{"formula": "Co₂TiSc (110)", "sg": "Fm-3m", "case": "4.3 Å film", "xc": "r2SCAN meta-GGA", "remark": "doubtful: it includes the strain energy of another functional's geometry", "surface energy γ [J/m2]": 1.9}
{"formula": "TaTi₃C₂N₂", "sg": "R-3m", "case": "vanadium incorporated on the Ta sublattice, 1 in 4", "xc": "HSE06 hybrid DFT", "electronic density of states near the Fermi level (within about 0.4 eV) [states/eV per atom]": 0.304}